Crystal, Symmetry, Method, Result
Ca2Au6Si3, "P-62m, No. 189", r²SCAN, interband part of Im ε(ω) at a photon energy of 3 eV 6.6; interband part of Im ε(ω) at a photon energy of 5 eV 6.5
ZrTa5Nb6, "Immm, No. 71", r²SCAN, interband part of Im ε(ω) at a photon energy of 3 eV 18; interband part of Im ε(ω) at a photon energy of 5 eV 19
Cu3Ti-type Cu3Sn, -, r²SCAN, interband part of Im ε(ω) at a photon energy of 3 eV 15; interband part of Im ε(ω) at a photon energy of 5 eV 7.0
HfRh7As2, "I4/mmm, No. 139", r²SCAN, interband part of Im ε(ω) at a photon energy of 0.5 eV 57; interband part of Im ε(ω) at a photon energy of 0.75 eV 52; interband part of Im ε(ω) at a photon energy of 1 eV 41; interband part of Im ε(ω) at a photon energy of 1.25 eV 33; interband part of Im ε(ω) at a photon energy of 1.5 eV 31; interband part of Im ε(ω) at a photon energy of 2 eV 26